Simulation summary

derived from our DFT code (r²SCAN), and from the RPA on the lowest face (on RPBE's orbitals, with r²SCAN's relaxation) run on Re2Al [I4/mmm] finished: shear modulus × atomic spacing / surface energy (RPA) = 12.1
derived from our DFT code (r²SCAN), and from the RPA on the lowest face (on RPBE's orbitals, with r²SCAN's relaxation) run on LuAg2 [I4/mmm, No. 139] finished: shear modulus × atomic spacing / surface energy (RPA) = 8.1
derived from our DFT code (r²SCAN), and from the RPA on the lowest face (on RPBE's orbitals, with r²SCAN's relaxation) run on TiCuAl2 [P4/mmm, No. 123] finished: shear modulus × atomic spacing / surface energy (RPA) = 10.3
derived from our DFT code (r²SCAN), and from the RPA on the lowest face (on RPBE's orbitals, with r²SCAN's relaxation) run on B1 ScAs finished: shear modulus × atomic spacing / surface energy (RPA) = 18.9
derived from our DFT code (r²SCAN), and from the RPA on the lowest face (on RPBE's orbitals, with r²SCAN's relaxation) run on L12 Ni3Ge finished: shear modulus × atomic spacing / surface energy (RPA) = 10.7
derived from VASP (r²SCAN), and from the RPA on the lowest face (on RPBE's orbitals, with r²SCAN's relaxation) run on CsCl-type RuGa finished: shear modulus × atomic spacing / surface energy (RPA) = 11.23
derived from our DFT code (r²SCAN), and from the RPA on the lowest face (on RPBE's orbitals, with r²SCAN's relaxation) run on SmPd2Al3 [P6/mmm, No. 191] finished: shear modulus × atomic spacing / surface energy (RPA) = 10.5
derived from our DFT code (r²SCAN), and from the RPA on the lowest face (on RPBE's orbitals, with r²SCAN's relaxation) run on B20 NiSi [P213] finished: shear modulus × atomic spacing / surface energy (RPA) = 10.2
derived from our DFT code (r²SCAN), and from the RPA on the lowest face (on RPBE's orbitals, with r²SCAN's relaxation) run on Zr3Zn [I4/mmm, No. 139] finished: shear modulus × atomic spacing / surface energy (RPA) = 5.92
derived from our DFT code (r²SCAN), and from the RPA on the lowest face (on RPBE's orbitals, with r²SCAN's relaxation) run on ErCo2Si2 [I4/mmm] finished: shear modulus × atomic spacing / surface energy (RPA) = 13.2
derived from our DFT code (r²SCAN), and from the RPA on the lowest face (on RPBE's orbitals, with r²SCAN's relaxation) run on MgHg2 [I4/mmm, No. 139] finished: shear modulus × atomic spacing / surface energy (RPA) = 6.15
derived from VASP (r²SCAN), and from the RPA on the lowest face (on RPBE's orbitals, with r²SCAN's relaxation) run on B2 ScAg [Pm-3m] finished: shear modulus × atomic spacing / surface energy (RPA) = 6.47
derived from our DFT code (r²SCAN), and from the RPA on the lowest face (on RPBE's orbitals, with r²SCAN's relaxation) run on HfNi2 [I4/mmm, No. 139] finished: shear modulus × atomic spacing / surface energy (RPA) = 4.02